Ba2Rh2Zn [R-3m], -2.4% (0001) biaxial strain | TASK | calculated bandgap 0.00 eV
Y2Sc3AgSe8 [R3m] | HSE | calculated bandgap 2.31 eV
Li5PS [P4/mmm] | vdW-DF-cx | calculated bandgap 1.48 eV
K2Rb2SeTe [R3m] | WC | calculated bandgap 1.86 eV